First-principles data

| Crystal | Symmetry | Method | Result |
|---|---|---|---|
| Sr8In2Ge (strontium indium germanide) | C2/m, No. 12 | r2SCAN | average QTAIM charge of Sr 1.09 e; average QTAIM charge of In -2.92 e; average QTAIM charge of Ge -2.85 e |
| ZnF3 (zinc fluoride) | R-3c, No. 167 | r2SCAN | density of electronic states at ε_F 0.27 per eV per atom |